Relaxed structures from a DFT study of AlH(CH3)2 adsorbed on Al/Sc-terminated Al3Sc(111) precovered with 2.5 Me-amd per nm²

They can include metastable forms and reference structures, such as a clean host or a free molecule. Learned potentials proposed many of the starting structures, and made any amorphous part.

A slab (Al85C22H52N10Sc28), relaxed in rev-vdW-DF2 with the first 56 atoms held:
197
Lattice="15.3199 0 0 -7.66 13.2674 0 0 0 27.5" pbc="T T F"
Sc 0 0 6
Al 7.66 0 6
Al 2.736 0.948 6
Al 10.396 0.948 6
Sc 5.471 1.895 6
Al 13.131 1.895 6
Al 0.547 2.843 6
Al 8.207 2.843 6
Al 3.283 3.791 6
Sc 10.943 3.791 6
Al -1.641 4.738 6
Al 6.019 4.738 6
Sc 1.094 5.686 6
Al 8.754 5.686 6
Al -3.83 6.634 6
Al 3.83 6.634 6
Al -1.094 7.581 6
Sc 6.566 7.581 6
Al 1.641 8.529 6
Al 9.301 8.529 6
Sc -3.283 9.477 6
Al 4.377 9.477 6
Al -0.547 10.424 6
Al 7.113 10.424 6
Al -5.471 11.372 6
Sc 2.189 11.372 6
Al -2.736 12.32 6
Al 4.924 12.32 6
Al 6.019 0.316 8.364
Al 13.678 0.316 8.364
Al 1.094 1.264 8.364
Sc 8.754 1.264 8.364
Al 3.83 2.211 8.364
Al 11.49 2.211 8.364
Sc -1.094 3.159 8.364
Al 6.566 3.159 8.364
Al 1.641 4.107 8.364
Al 9.301 4.107 8.364
Sc 4.377 5.054 8.364
Al 12.037 5.054 8.364
Al -0.547 6.002 8.364
Al 7.113 6.002 8.364
Al 2.189 6.95 8.364
Sc 9.848 6.95 8.364
Al -2.736 7.897 8.364
Al 4.924 7.897 8.364
Sc 0 8.845 8.364
Al 7.66 8.845 8.364
Al -4.924 9.793 8.364
Al 2.736 9.793 8.364
Al -2.189 10.74 8.364
Sc 5.471 10.74 8.364
Al 0.547 11.688 8.364
Al 8.207 11.688 8.364
Sc -4.377 12.636 8.364
Al 3.283 12.636 8.364
Sc 12.079 0.654 10.708
Al 7.088 1.595 10.69
Sc 2.224 2.53 10.731
Al 9.882 2.522 10.735
Al 12.591 3.514 10.731
Al 2.724 5.38 10.748
Al 5.476 6.294 10.697
Al 0.548 7.237 10.721
Al 8.22 7.271 10.679
Al -1.676 9.179 10.719
Al 6.013 9.158 10.673
Al 3.79 11.051 10.687
Al -6.078 12.966 10.688
Al 4.365 0.595 10.82
Al -0.557 1.644 10.804
Al 4.913 3.508 10.792
Al 0.006 4.417 10.765
Sc 7.683 4.396 10.766
Al 10.37 5.377 10.769
Sc -2.195 6.331 10.756
Al -4.423 8.174 10.801
Al 1.046 10.041 10.818
Sc 8.761 10.136 10.815
Al -3.846 11.066 10.787
Al 6.523 11.938 10.832
Sc -1.069 12.034 10.775
Al 1.645 12.985 10.78
Sc 3.289 8.182 10.861
Sc 6.559 7.594 12.936
Al 10.442 1.009 13.038
Al -0.965 7.643 13.005
Al 4.546 9.562 13.013
Al 4.793 12.289 13.046
Al 2.626 0.857 13.068
Sc 5.487 1.934 13.132
Al 0.604 2.912 13.066
Sc 10.948 3.803 13.139
Al 6.061 4.865 13.061
Al 9.15 8.452 13.118
Sc -3.331 9.421 13.146
Al -0.699 10.382 13.1
Sc 2.156 11.36 13.103
Al 7.777 0.018 13.206
Al 13.14 1.94 13.238
Al 3.311 3.841 13.232
Al -1.656 4.663 13.153
Al 8.78 5.727 13.185
Al -2.703 12.389 13.245
Sc 7.606 13.257 13.154
Al 8.257 2.745 13.266
Sc 1.119 5.713 13.264
Al 11.523 6.551 13.298
Al 1.626 8.53 13.257
Al -5.354 11.373 13.251
Al 3.886 6.594 13.437
Al 7.093 10.393 13.366
N 4.888 0.457 14.706
N 13.926 0.885 14.685
N 4.12 2.787 14.657
N -3.764 7.924 14.695
N 1.702 9.884 14.665
N 7.076 11.819 14.741
N 0.785 12.178 14.7
C 3.693 1.36 14.761
C -5.013 8.767 14.799
N -4.677 10.223 14.75
C 0.457 10.719 14.783
C 5.868 12.712 14.769
H 7.973 2.95 15.009
H 11.786 3.232 15.247
Al 9.144 4.222 15.428
N 1.627 5.89 15.423
N 3.778 6.728 15.389
H 5.594 7.775 15.444
H -0.372 5.268 15.535
H 9.069 0.651 15.713
H -0.76 2.62 15.688
H 4.907 4.457 15.655
H -2.159 6.976 15.664
H 3.436 9.237 15.655
H -3.846 11.839 15.81
H -1.298 12.756 15.836
H 2.334 0.125 15.941
C 5.699 0.352 15.928
C 14.264 1.587 15.933
H 1.937 1.859 15.9
C 4.511 3.462 15.904
C 10.935 3.454 15.929
H 9.252 7.27 15.942
C -3.084 7.513 15.933
C 2.434 9.613 15.906
H 8.642 10.993 15.853
H 4.602 11.388 15.928
C 1.263 12.845 15.922
H 4.084 13.102 15.91
C 2.766 1.135 15.955
C 9.451 8.349 15.993
H 8.478 8.862 15.988
H -0.533 9.211 15.958
C -0.356 10.297 16.004
C -4.149 10.802 15.994
H -1.333 10.796 16.03
C 7.707 11.531 16.034
C 4.953 12.431 15.952
H 6.341 1.234 16.103
C 2.724 6.265 16.081
C 4.948 7.192 16.127
C 0.477 5.456 16.215
H 2.222 12.449 16.285
H 10.729 2.499 16.444
H -3.268 10.26 16.368
H -0.212 1.125 16.471
H 5.298 2.925 16.455
H 5.553 6.366 16.537
H -3.704 6.824 16.537
H 1.929 8.848 16.525
H 2.561 10.513 16.525
H 13.402 1.643 16.621
H 3.649 3.596 16.583
H -2.796 8.361 16.574
H 7.95 12.442 16.604
H 11.349 4.158 16.673
H 7.067 10.893 16.674
H 5.073 0.203 16.827
H 0.662 4.509 16.755
H 7.434 5.651 16.81
H -4.899 10.807 16.807
H 0.537 12.766 16.751
H 3.268 1.279 16.93
H 0.147 6.223 16.939
H 5.459 12.597 16.921
C 8.289 5.003 17.043
H 4.686 7.873 16.955
H 9.945 8.557 16.96
H 0.162 10.516 16.957
H 9.01 5.592 17.633
C 2.801 6.178 17.587
H 7.926 4.183 17.688
H 3.822 5.962 17.922
H 2.14 5.397 17.979
H 2.497 7.132 18.049

A slab (Al85C22H52N10Sc28), relaxed in rev-vdW-DF2 with the first 56 atoms held:
197
Lattice="15.3199 0 0 -7.66 13.2674 0 0 0 30" pbc="T T F"
Sc 0 0 6
Al 7.66 0 6
Al 2.736 0.948 6
Al 10.396 0.948 6
Sc 5.471 1.895 6
Al 13.131 1.895 6
Al 0.547 2.843 6
Al 8.207 2.843 6
Al 3.283 3.791 6
Sc 10.943 3.791 6
Al -1.641 4.738 6
Al 6.019 4.738 6
Sc 1.094 5.686 6
Al 8.754 5.686 6
Al -3.83 6.634 6
Al 3.83 6.634 6
Al -1.094 7.581 6
Sc 6.566 7.581 6
Al 1.641 8.529 6
Al 9.301 8.529 6
Sc -3.283 9.477 6
Al 4.377 9.477 6
Al -0.547 10.424 6
Al 7.113 10.424 6
Al -5.471 11.372 6
Sc 2.189 11.372 6
Al -2.736 12.32 6
Al 4.924 12.32 6
Al 6.019 0.316 8.364
Al 13.678 0.316 8.364
Al 1.094 1.264 8.364
Sc 8.754 1.264 8.364
Al 3.83 2.211 8.364
Al 11.49 2.211 8.364
Sc -1.094 3.159 8.364
Al 6.566 3.159 8.364
Al 1.641 4.107 8.364
Al 9.301 4.107 8.364
Sc 4.377 5.054 8.364
Al 12.037 5.054 8.364
Al -0.547 6.002 8.364
Al 7.113 6.002 8.364
Al 2.189 6.95 8.364
Sc 9.848 6.95 8.364
Al -2.736 7.897 8.364
Al 4.924 7.897 8.364
Sc 0 8.845 8.364
Al 7.66 8.845 8.364
Al -4.924 9.793 8.364
Al 2.736 9.793 8.364
Al -2.189 10.74 8.364
Sc 5.471 10.74 8.364
Al 0.547 11.688 8.364
Al 8.207 11.688 8.364
Sc -4.377 12.636 8.364
Al 3.283 12.636 8.364
Al 4.324 0.621 10.712
Al -0.565 1.583 10.694
Al 7.095 1.569 10.692
Al 4.923 3.537 10.712
Al 12.539 3.463 10.715
Al 2.744 5.382 10.722
Sc -2.133 6.321 10.712
Al 8.176 7.27 10.744
Al -4.334 8.201 10.736
Sc 3.327 8.232 10.726
Al -1.639 9.171 10.737
Al 1.088 10.113 10.733
Al 3.798 11.092 10.746
Al 6.554 12.017 10.71
Al 1.593 12.946 10.746
Al -5.987 12.955 10.734
Sc 2.18 2.536 10.758
Al 9.799 2.476 10.828
Al -0.029 4.358 10.834
Sc 7.684 4.435 10.753
Al 10.385 5.426 10.798
Al 5.499 6.312 10.79
Al 0.551 7.317 10.796
Sc 8.749 10.096 10.801
Al -3.857 11.057 10.766
Sc -1.148 12 10.842
Sc 12.009 0.612 10.877
Al 6.012 9.227 10.88
Sc 5.424 1.905 12.94
Sc 0.037 0.038 12.974
Al 3.844 6.521 13.037
Al -3.751 6.652 13.037
Al 9.409 8.314 13.021
Al 1.697 8.622 13.011
Al 7.638 0.109 13.118
Al 13.291 1.97 13.052
Al 8.028 2.814 13.105
Al 3.431 3.827 13.064
Al -1.756 4.684 13.091
Sc 1.106 5.686 13.137
Al -0.521 10.266 13.098
Al -5.456 11.478 13.115
Sc 10.849 3.807 13.161
Sc 6.546 7.672 13.244
Sc -3.277 9.5 13.242
Al 4.375 9.618 13.187
Sc 2.159 11.431 13.235
Al 2.744 0.972 13.262
Al 10.297 0.967 13.293
Al 5.999 4.767 13.268
Al -1.074 7.587 13.281
Al 7.106 10.57 13.267
Al 0.559 2.791 13.367
Al 8.65 5.706 13.38
Al 4.958 12.337 13.486
Al -2.755 12.386 13.492
N 10.381 2.308 14.717
N 0.613 4.211 14.714
N -0.248 6.529 14.71
C 9.156 3.17 14.822
N 9.523 4.621 14.762
C -0.612 5.079 14.797
N 4.938 8.747 14.967
N 7.178 9.398 14.963
H 9.141 10.122 15.203
H 2.883 8.448 15.251
N -3.155 9.93 15.439
N 2.606 11.611 15.42
N -2.603 12.182 15.434
H 5.738 0.889 15.511
H -3.403 7.854 15.537
H 0.541 11.239 15.491
N 4.811 12.314 15.451
C 6.129 8.825 15.6
H 6.703 13.203 15.571
H 12.089 1.573 15.696
H 2.243 3.33 15.713
H 0.319 8.284 15.716
H 10.133 6.35 15.779
C 3.82 8.268 15.795
C 8.395 9.554 15.777
C 0.194 7.21 15.934
H 8.018 1.738 15.975
C 11.127 2.046 15.951
C 8.286 2.805 16.021
H 7.356 3.396 16.021
H -1.775 3.682 15.972
C 1.353 3.935 15.955
C -1.489 4.745 15.999
C 9.844 5.314 16.017
H -2.408 5.353 15.983
H 3.882 7.187 16.009
H 8.848 8.583 16.036
C -2.895 11.055 16.104
C 3.713 11.898 16.104
C 5.33 0.129 16.197
C -3.325 8.708 16.227
C 1.396 11.31 16.185
C 5.989 12.677 16.229
H 1.16 6.835 16.315
H 11.35 2.965 16.516
H 1.707 4.849 16.458
H 10.581 1.359 16.627
H 10.684 4.858 16.568
H 6.518 11.801 16.649
H 4.422 0.556 16.661
H 0.746 3.356 16.678
H 8.971 5.357 16.697
H -0.549 7.119 16.748
H 3.766 8.83 16.742
H 8.183 10.119 16.701
H 1.453 10.342 16.721
H -4.247 8.715 16.84
H -2.466 8.509 16.893
H 1.15 12.105 16.915
H 8.807 2.984 16.981
H -0.975 4.93 16.961
C 6.282 8.272 16.995
H -1.567 13.241 16.981
H 13.414 0.102 17.057
H 5.629 7.407 17.152
H 7.31 7.957 17.195
C -2.9 11.095 17.616
C 3.755 11.775 17.611
H 6.011 9.036 17.746
H -3.435 10.245 18.05
H -1.868 11.076 18.006
H 2.996 11.08 17.986
H 4.738 11.429 17.956
H -3.366 12.019 17.981
H 3.574 12.752 18.092
H 12.763 1.783 18.728
H 11.318 2.38 19.54
C 12.408 2.253 19.662
H 12.855 3.258 19.717
Al 12.805 1.13 21.223
H 4.67 12.867 21.19
H -0.498 1.409 22.759
C 13.785 1.787 22.788
H -1.477 2.883 22.839
H 13.353 1.419 23.731
